Calculations on ordered In₀.₅Al₀.₅N [P3m1] (at a pressure of 4.5 GPa) with PBEsol yield a lowest zone-center optical phonon frequency (negative if imaginary) of 139.1 cm⁻¹. With PET-MAD-S 1.6+D3(BJ) (machine-learned potential), we obtain for CdI2-type hafnium(IV) selenide (shear strain of +1.5% between the [11-20] and [0001] directions) a lowest zone-center optical phonon frequency (negative if imaginary) of 109.9 cm⁻¹. Calculations on rhombohedral nickel subselenide [R32] with PBEsol yield a lowest zone-center optical phonon frequency (negative if imaginary) of 158.2 cm⁻¹. With PBEsol, we obtain for ordered Ta₀.₅Nb₀.₅Sb [Imm2] a lowest zone-center optical phonon frequency (negative if imaginary) of 103.8 cm⁻¹. With LDA, we obtain for ordered Ga₀.₅Al₀.₅As₀.₅Sb₀.₅ [P3m1] a lowest zone-center optical phonon frequency (negative if imaginary) of 48.59 cm⁻¹. With rigid-ion Morse (force field), we obtain for ordered Ba₀.₅Sr₀.₅TiO₃ [P4/mmm] (+1.5% uniaxial deformation along [001]) a lowest zone-center optical phonon frequency (negative if imaginary) of 116.5 cm⁻¹. With PET-OMAD-S (machine-learned potential), we obtain for AlSc2GaN4 [C2/m] a lowest zone-center optical phonon frequency (negative if imaginary) of 155.1 cm⁻¹. With PBE, we obtain for ordered Cd₀.₅Hg₀.₅S₀.₅Te₀.₅ [Pmm2] a lowest zone-center optical phonon frequency (negative if imaginary) of 22.76 cm⁻¹. With PET-OMat-S (machine-learned potential), we obtain for LaTeCl [P4/nmm] (-3.6% axial strain along [110] at fixed cross-section) a lowest zone-center optical phonon frequency (negative if imaginary) of 58.75 cm⁻¹. With PBEsol, we obtain for CsCu2Br3 [Cmcm] (at 3 GPa) a lowest zone-center optical phonon frequency (negative if imaginary) of 14.76 cm⁻¹, an average ε∞ of 4.610 and a static refractive index n(0) averaged over directions of 2.147. With PET-OMat-S (machine-learned potential), we obtain for Al₅GaP₃Sb₃ [Cm] a lowest zone-center optical phonon frequency (negative if imaginary) of 36.86 cm⁻¹. With r2SCAN, we obtain for HfSc3N4 [Pm-3m] a lowest zone-center optical phonon frequency (negative if imaginary) of 198.3 cm⁻¹. Calculations on ordered In₀.₅Al₀.₅Sb [P3m1] (biaxially strained by +1.2% in the (0001) plane) with PBE yield a lowest zone-center optical phonon frequency (negative if imaginary) of 37.05 cm⁻¹. Calculations on CuLi₂Sb [F-43m] (biaxially strained by -1% in the (001) plane) with revPBE yield a lowest zone-center optical phonon frequency (negative if imaginary) of 115.2 cm⁻¹. Calculations on Cu₂CdAuCe₄ [Pmmm] with PET-OMat-S (machine-learned potential) yield a lowest zone-center optical phonon frequency (negative if imaginary) of 28.69 cm⁻¹. In the lab, unstrained MgS (Fm-3m) shows a refractive index of 2.268 (at 589 nm, 298 K). In the lab, unstrained MgS (rock-salt, Fm-3m) shows an electronic permittivity of 5.11. With r2SCAN, we obtain for MgS [P3m1] (+2% biaxial strain in the (0001) plane) a lowest zone-center optical phonon frequency (negative if imaginary) of 39.24 cm⁻¹, an average ε∞ of 3.759, a static refractive index n(0) averaged over directions of 1.939 and a ne − no of -0.001.